substrate-free HfO2 film with a thickness of 4 cation layers, cut parallel to the (001) plane of the polar Pca21 crystal, spontaneous polarization along c, positive termination gains 1 F⁻ and negative termination has 1 O swapped for F, both per 26 Å² by HSE06 on r2SCAN+rVV10 geometries (remark: not checked against measurements; the k-mesh can miss a band edge) => ionisation energy of the positively polarised face 7.10 eV, VBM depth below the vacuum level of the negative polar face 8.19 eV, P+ surface electron affinity 2.08 eV, E_vac − E_CBM at the negative polar face 3.17 eV, theoretical bandgap (counting any surface states) 5.0 eV
suspended 4-cation-layer-thick TiO2 membrane cut parallel to the (101) plane of anatase (I41/amd), 2×1 periodicity, 2 × (oxygen exchanged for NH) on each of the two faces per 39 Å² cell by HSE06 on r2SCAN+rVV10 geometries (remark: not checked against measurements; sensitive to the arrangement of H; the k-mesh can miss a band edge) => ionization energy averaged over both surfaces 6.79 eV, mean electron affinity of the two faces 3.35 eV, theoretical bandgap (counting any surface states) 3.4 eV
free-standing (011) slab of monoclinic (P21/c) Hf0.5Zr0.5O2 with 8 cation layers, 38 Å² in-plane cell with alternate Hf and Zr layers, 1 O replaced by 1 × 2 F at each of the two surfaces by r2SCAN+rVV10 (remark: not checked against measurements; the k-mesh can miss a band edge) => ionization energy (IE) on the side with the higher vacuum energy 8.24 eV, ionisation energy on the lower-vacuum-level side 8.20 eV, electron affinity Eea of the termination with the higher vacuum energy 3.89 eV, electron affinity relative to the lower of the film's two vacuum levels 3.86 eV, theoretical bandgap (counting any surface states) 4.3 eV
free-standing (-111) slab of monoclinic (P21/c) HfO2 with 6 cation layers, bare, defects per 44 Å²: 2 La on Hf and 1 V_O, dopant position: cation layer 1 (surface) by one-shot HSE06 on r2SCAN+rVV10 orbitals and geometries (remark: not checked against measurements; the k-mesh can miss a band edge) => ionization energy of the surface near the dopants 5.93 eV, ionization potential on the side away from the dopants 7.60 eV, electron affinity of the surface near the dopants 1.02 eV, χ (surface far from the dopants) 2.69 eV, theoretical bandgap (counting any surface states) 4.9 eV